Within r²SCAN+U, CuK₂O₇P₂ in P4̄2₁m is found to have an electrons per atom (filled shells, K 3p) of 6.0, a band centre from the valence band top (filled shells, K 3p) of -10.95 eV, an electrons per atom (filled shells, Cu 3d) of 9.2, a band centre from the valence band top (filled shells, Cu 3d) of -3.02 eV, an electrons per atom (filled shells, P 3p) of 1.1 and a band centre from the valence band top (filled shells, P 3p) of -5.05 eV.
Cs₃SbSe₄ in Pnma was studied in r²SCAN+rVV10, where its electrons per atom (filled shells, Cs 5p) equals 6.0, its band centre from the valence band top (filled shells, Cs 5p) equals -7.63 eV, its electrons per atom (filled shells, Sb 5s) equals 1.4, its band centre from the valence band top (filled shells, Sb 5s) equals -9.85 eV, its electrons per atom (filled shells, Sb 5p) equals 2.6 and its electrons per atom (filled shells, Se 4p) equals 4.9.
Within DFT (r2SCAN), AuSb₃Zr₂ in P4̄m2 is found to have an electrons per atom (filled shells, Sb 5p) of 3.6 and a band centre from the Fermi level (filled shells, Sb 5p) of -2.78 eV.
Within DFT (r2SCAN), IrPtRuTa in Pmmm is found to have an electrons per atom (filled shells, Ta 5d) of 3.8, a band centre from the Fermi level (filled shells, Ta 5d) of -3.65 eV, an electrons per atom (filled shells, Ru 4d) of 7.3, a band centre from the Fermi level (filled shells, Ru 4d) of -2.78 eV, an electrons per atom (filled shells, Ir 5d) of 7.9 and a band centre from the Fermi level (filled shells, Ir 5d) of -3.53 eV.